DFT results

DFT-r2SCAN predicts that FeGa2S4 (I-4) has an electron density-of-states effective mass of 5.7 m₀, an effective density of states at the conduction band edge at 300 K of 3.4e+20 per cm³, an energy offset of the next same-spin conduction band of 0.31 eV, a hole effective mass of 3.4 m₀, a m*_DOS,h of 6.3 m₀ and a valence band effective density of states Nv at 300 K of 4e+20 per cm³. r2SCAN+rVV10 gives trigonal Pd₃P₂S₈ (P-3m1) an electron density-of-states effective mass of 2.2 m₀, an effective density of states at the conduction band edge at 300 K of 8.1e+19 per cm³, an energy of the next conduction band above the lowest one of 0.20 eV, a hole effective mass of 1.8 m₀, a m*_DOS,h of 3.3 m₀ and a valence band effective density of states Nv at 300 K of 1.5e+20 per cm³. DFT-HSE06 gives monoclinic CuLi₈N₃ (C2/m) a theoretical Eg (direct) of 1.87 eV and a theoretical band gap with SOC of 1.40 eV. DFT-r2SCAN predicts that rhombohedral Ir₃CoCa₂ (R-3m) has a Fermi-level DOS projected onto Ca 3d orbitals (per eV per Ca atom) of 0.12, a Fermi-level DOS projected onto Co 3d orbitals (per eV per Co atom) of 1.03 and a Fermi-level DOS projected onto Ir 5d orbitals (per eV per Ir atom) of 0.95. DFT-r2SCAN predicts that monoclinic V₂Se₃ (P2₁/m) has a bulk modulus B0 of 62 GPa. DFT-r2SCAN predicts that triclinic MoTi₅ (P-1) (remark: metallic, and in good metals electrons carry most of the heat) has a Pugh ratio (K/G) of 2.41, a longitudinal speed of sound of 5.98 km s⁻¹, a transverse elastic wave velocity vt of 3.09 km s⁻¹, a mean acoustic wave velocity of 3.46 km s⁻¹, a TD of 402 K and an amorphous limit of the lattice thermal conductivity of 1.0 W/m-K. r2SCAN+rVV10 predicts that AuGaSe2 (C2) has a minimum Ga–Se interatomic distance of 2.42 angstrom and a minimum Au–Se interatomic distance of 2.47 angstrom. DFT-r2SCAN gives monoclinic Zn₆Cu₂Rh (C2/m) a Rh 4d orbital occupancy per atom of 8.8, a rhodium 4d band centre (filled states only, Fermi level at zero) of -2.40 eV, a Cu 3d orbital occupancy per atom of 9.8, a copper 3d band centre (filled states only, Fermi level at zero) of -3.45 eV, a Zn 3d orbital occupancy per atom of 10 and a zinc 3d band centre (filled states only, Fermi level at zero) of -7.85 eV. r2SCAN+rVV10 predicts that cubic ReTl₂Cl₆ (Fm-3m) has a Pugh ratio (K/G) of 2.12, a longitudinal speed of sound of 2.62 km s⁻¹, a transverse elastic wave velocity vt of 1.41 km s⁻¹, a mean acoustic wave velocity of 1.57 km s⁻¹, a TD of 159 K and an amorphous limit of the lattice thermal conductivity of 0.35 W/m-K. DFT-r2SCAN gives PbTcF6 (C2/m) a Néel temperature of 2.3 K, a magnetic transition temperature from mean-field theory (MFT) of 3.0 K, a Weiss temperature θW of -3.9 K, a spin-wave bandwidth of 0.59 meV, a max. magnon speed of 0.46 km s⁻¹ and a spin-wave velocity along the slowest direction of 0.23 km s⁻¹. r2SCAN+rVV10 gives rhombohedral Y₈Si₃Te₃Se (R-3m) a V/N of 28 A^3/atom. DFT-r2SCAN gives rhombohedral Sn₃Li₄O₈ (R-3m) a splitting of the top two valence bands of 0.00 eV.